Formula, System, Functional, Remark, Net Ir growth per cycle (200 °C) [atoms/nm²]
"thermal-mode ALD Ir on Ir(111) (precursor: IrCl3, co-reactant: H2O)", "doses: 10 Pa for 2 s then 100 Pa for 10 s, with 5 s purges", a mean-field microkinetic model on optB88-vdW//rev-vdW-DF2 (worse than guessing on published processes), "this model missed its lab check; no growth of Ir, with solid IrO2 favoured; that may be false, as this functional puts deposition too far uphill", 0.024